Compound; Symmetry; System; Functional; Average DOS within approximately ±0.2 eV of the Fermi level [states/eV per atom]; Spin polarization near EF [%]; Maximum local spin moment [Bohr magnetons]
Na5NiSO2; P4/mmm; -1% biaxial strain in the (100) plane; PBE; 0.612; -100; 0.753